Computed values

| Formula | Symmetry | Case | Theory | Remark | Result | experimental value |
|---|---|---|---|---|---|---|
| AlAsIn₂P₂ | P3m1 | +0.5% biaxial strain in the (0001) plane | PBEsol on HSE06 bands+SOC | - | isotropic average of the electron mobility at room temperature 3141 cm²/(V s); directionally averaged electron mobility in the plane of the applied strain at room temperature 3246 cm²/(V s); cross-plane electron mobility (normal to the strained plane, 300 K) 2930 cm²/(V s); one-third of the trace of the hole mobility tensor at room temperature 151.5 cm²/(V s); in-plane averaged hole mobility μ_h (strained plane, T = 300 K) 156.4 cm²/(V s); hole mobility perpendicular to the strained plane at room temperature 141.7 cm²/(V s) | - |
| rock-salt MgSe | Fm-3m | -2% biaxial strain in the (001) plane | PBEsol on HSE06 bands+SOC | - | isotropic average of the electron mobility at room temperature 142.5 cm²/(V s); directionally averaged electron mobility in the plane of the applied strain at room temperature 141.3 cm²/(V s); cross-plane electron mobility (normal to the strained plane, 300 K) 145.1 cm²/(V s); one-third of the trace of the hole mobility tensor at room temperature 39.35 cm²/(V s); in-plane averaged hole mobility μ_h (strained plane, T = 300 K) 32.52 cm²/(V s); hole mobility perpendicular to the strained plane at room temperature 53.01 cm²/(V s) | - |
| ScInY2N4 | C2/m | - | PBEsol on HSE06 bands+SOC | - | isotropic average of the electron mobility at room temperature 277.9 cm²/(V s); one-third of the trace of the hole mobility tensor at room temperature 76.70 cm²/(V s) | - |
| Ga4N3P | I-42m | - | PBEsol on HSE06 bands+SOC | - | isotropic average of the electron mobility at room temperature 1966 cm²/(V s); in-plane (basal) electron mobility at room temperature 1847 cm²/(V s); electron mobility along the c axis at room temperature 2202 cm²/(V s) | - |
| Al₂InP₂Sb | I4̄m2 | - | PBEsol on HSE06 bands+SOC | - | isotropic average of the electron mobility at room temperature 329.9 cm²/(V s); in-plane (basal) electron mobility at room temperature 465.7 cm²/(V s); electron mobility along the c axis at room temperature 58.30 cm²/(V s); one-third of the trace of the hole mobility tensor at room temperature 526.1 cm²/(V s); μ_h in the basal plane at room temperature 639.9 cm²/(V s); μ_h,c (300 K) 298.3 cm²/(V s) | - |
| Al2CS | P-4m2 | at 4.5 GPa | PBEsol on HSE06 bands+SOC | - | isotropic average of the electron mobility at room temperature 959.8 cm²/(V s); in-plane (basal) electron mobility at room temperature 954.2 cm²/(V s); electron mobility along the c axis at room temperature 970.9 cm²/(V s); one-third of the trace of the hole mobility tensor at room temperature 189.4 cm²/(V s); μ_h in the basal plane at room temperature 128.9 cm²/(V s); μ_h,c (300 K) 310.3 cm²/(V s) | - |
| wurtzite BP | P63mc | - | PBEsol on HSE06 bands+SOC | doubtful | isotropic average of the electron mobility at room temperature 3583 cm²/(V s); in-plane (basal) electron mobility at room temperature 2842 cm²/(V s); electron mobility along the c axis at room temperature 5063 cm²/(V s); one-third of the trace of the hole mobility tensor at room temperature 2011 cm²/(V s); μ_h in the basal plane at room temperature 2156 cm²/(V s); μ_h,c (300 K) 1721 cm²/(V s) | BP (F-43m): electron mobility = 120 cm²/(V s) (300 K, drift mobility, purest material), hole mobility = 500 cm²/(V s) (300 K, drift mobility, purest material); BP (sphalerite, F-43m): hole mobility = 70 cm²/(V s) (300 K, low-temperature form); BP (sphalerite, low-temperature, F-43m): hole mobility = 70 cm²/(V s) (298 K); BP (zincblende, F-43m): electron mobility = 40 cm²/(V s) (300 K, approximate), electron mobility = 120 cm²/(V s) (300 K, drift mobility) |
| Ca2AuP | R3m | - | PBEsol on HSE06 bands+SOC | - | isotropic average of the electron mobility at room temperature 148.6 cm²/(V s); in-plane (basal) electron mobility at room temperature 152.1 cm²/(V s); electron mobility along the c axis at room temperature 141.5 cm²/(V s); one-third of the trace of the hole mobility tensor at room temperature 17.18 cm²/(V s); μ_h in the basal plane at room temperature 3.493 cm²/(V s); μ_h,c (300 K) 44.54 cm²/(V s) | - |
| ordered ZnSe₀.₅Te₀.₅ | P4̄m2 | - | PBEsol on HSE06 bands+SOC | doubtful | isotropic average of the electron mobility at room temperature 793.6 cm²/(V s); in-plane (basal) electron mobility at room temperature 769.6 cm²/(V s); electron mobility along the c axis at room temperature 841.5 cm²/(V s); electron mobility parallel to the applied stress at room temperature 841.5 cm²/(V s); average μ_e perpendicular to the stress direction at room temperature 769.6 cm²/(V s); one-third of the trace of the hole mobility tensor at room temperature 137.1 cm²/(V s) | - |
| ordered In₀.₅Ga₀.₅N | P4̄m2 | - | PBEsol on HSE06 bands+SOC | - | isotropic average of the electron mobility at room temperature 3213 cm²/(V s); in-plane (basal) electron mobility at room temperature 3324 cm²/(V s); electron mobility along the c axis at room temperature 2989 cm²/(V s); directionally averaged electron mobility in the plane of the applied strain at room temperature 3157 cm²/(V s); cross-plane electron mobility (normal to the strained plane, 300 K) 3324 cm²/(V s); one-third of the trace of the hole mobility tensor at room temperature 125.1 cm²/(V s) | - |
| NaYSSe | R3m | - | PBEsol on HSE06 bands+SOC | - | isotropic average of the electron mobility at room temperature 36.41 cm²/(V s); in-plane (basal) electron mobility at room temperature 39.84 cm²/(V s); electron mobility along the c axis at room temperature 29.56 cm²/(V s) | - |
| CaNa₂S₂ | P3̄m1 | - | PBEsol on HSE06 bands+SOC | - | isotropic average of the electron mobility at room temperature 99.18 cm²/(V s); in-plane (basal) electron mobility at room temperature 98.40 cm²/(V s); electron mobility along the c axis at room temperature 100.8 cm²/(V s) | - |
| Ge2Si | I41/amd | +1% biaxial strain in the (110) plane | PBEsol on HSE06 bands+SOC | doubtful | isotropic average of the electron mobility at room temperature 2011 cm²/(V s); directionally averaged electron mobility in the plane of the applied strain at room temperature 2768 cm²/(V s); cross-plane electron mobility (normal to the strained plane, 300 K) 497.9 cm²/(V s); hole mobility perpendicular to the strained plane at room temperature 9986 cm²/(V s) | - |
| Al₂InP₃ | I4̄m2 | - | PBEsol on HSE06 bands+SOC | - | isotropic average of the electron mobility at room temperature 383.0 cm²/(V s); in-plane (basal) electron mobility at room temperature 330.2 cm²/(V s); electron mobility along the c axis at room temperature 488.8 cm²/(V s); one-third of the trace of the hole mobility tensor at room temperature 173.8 cm²/(V s); μ_h in the basal plane at room temperature 178.9 cm²/(V s); μ_h,c (300 K) 163.5 cm²/(V s) | - |
| B₃InN₄ | P4̄3m | -1% biaxial strain in the (111) plane | PBEsol on HSE06 bands+SOC | - | isotropic average of the electron mobility at room temperature 88.12 cm²/(V s); directionally averaged electron mobility in the plane of the applied strain at room temperature 94.60 cm²/(V s); cross-plane electron mobility (normal to the strained plane, 300 K) 75.15 cm²/(V s) | - |
| Al₂CO | R3̄m | - | PBEsol on HSE06 bands+SOC | - | isotropic average of the electron mobility at room temperature 494.9 cm²/(V s); in-plane (basal) electron mobility at room temperature 371.7 cm²/(V s); electron mobility along the c axis at room temperature 741.5 cm²/(V s); one-third of the trace of the hole mobility tensor at room temperature 33.67 cm²/(V s); μ_h in the basal plane at room temperature 50.49 cm²/(V s); μ_h,c (300 K) 0.025 cm²/(V s) | - |
| Al₂AsInP₂ | I4̄m2 | -1.5% biaxial strain in the (110) plane | PBEsol on HSE06 bands+SOC | - | isotropic average of the electron mobility at room temperature 410.6 cm²/(V s); directionally averaged electron mobility in the plane of the applied strain at room temperature 352.2 cm²/(V s); cross-plane electron mobility (normal to the strained plane, 300 K) 527.5 cm²/(V s); one-third of the trace of the hole mobility tensor at room temperature 311.2 cm²/(V s); in-plane averaged hole mobility μ_h (strained plane, T = 300 K) 340.8 cm²/(V s); hole mobility perpendicular to the strained plane at room temperature 252.0 cm²/(V s) | - |
| GeHfO₄ | Cmmm | - | PBEsol on HSE06 bands+SOC | - | isotropic average of the electron mobility at room temperature 207.9 cm²/(V s); directionally averaged electron mobility in the plane of the applied strain at room temperature 172.9 cm²/(V s); cross-plane electron mobility (normal to the strained plane, 300 K) 278.1 cm²/(V s) | - |
| AlReSn | P4/nmm | - | PBEsol on HSE06 bands+SOC | - | isotropic average of the electron mobility at room temperature 176.2 cm²/(V s); in-plane (basal) electron mobility at room temperature 152.6 cm²/(V s); electron mobility along the c axis at room temperature 223.5 cm²/(V s); one-third of the trace of the hole mobility tensor at room temperature 204.2 cm²/(V s); μ_h in the basal plane at room temperature 301.1 cm²/(V s); μ_h,c (300 K) 10.47 cm²/(V s) | - |
| AlB₃P₄ | Cm | - | PBEsol on HSE06 bands+SOC | - | isotropic average of the electron mobility at room temperature 462.6 cm²/(V s); directionally averaged electron mobility in the plane of the applied strain at room temperature 514.1 cm²/(V s); cross-plane electron mobility (normal to the strained plane, 300 K) 359.7 cm²/(V s) | - |
| ordered Sc₀.₂₅Ga₀.₅Al₀.₂₅N | Pmm2 | +3% uniaxial strain along [100] | PBEsol on HSE06 bands+SOC | - | isotropic average of the electron mobility at room temperature 870.0 cm²/(V s); electron mobility parallel to the applied stress at room temperature 1063 cm²/(V s); average μ_e perpendicular to the stress direction at room temperature 773.3 cm²/(V s) | - |
| BaInP | P3m1 | - | PBEsol on HSE06 bands+SOC | - | isotropic average of the electron mobility at room temperature 322.1 cm²/(V s); in-plane (basal) electron mobility at room temperature 265.7 cm²/(V s); electron mobility along the c axis at room temperature 434.8 cm²/(V s); one-third of the trace of the hole mobility tensor at room temperature 242.3 cm²/(V s); μ_h in the basal plane at room temperature 127.9 cm²/(V s); μ_h,c (300 K) 471.3 cm²/(V s) | - |
| GaN₂Y | P4̄m2 | +0.5% uniaxial strain along [100] | PBEsol on HSE06 bands+SOC | doubtful | isotropic average of the electron mobility at room temperature 645.0 cm²/(V s); electron mobility parallel to the applied stress at room temperature 658.4 cm²/(V s); average μ_e perpendicular to the stress direction at room temperature 638.4 cm²/(V s) | - |
| GeSi3 | Cmcm | -2.25% biaxial strain in the (001) plane | PBEsol on HSE06 bands+SOC | doubtful | isotropic average of the electron mobility at room temperature 678.6 cm²/(V s); directionally averaged electron mobility in the plane of the applied strain at room temperature 285.5 cm²/(V s); cross-plane electron mobility (normal to the strained plane, 300 K) 1465 cm²/(V s); one-third of the trace of the hole mobility tensor at room temperature 2013 cm²/(V s); in-plane averaged hole mobility μ_h (strained plane, T = 300 K) 2804 cm²/(V s); hole mobility perpendicular to the strained plane at room temperature 430.2 cm²/(V s) | - |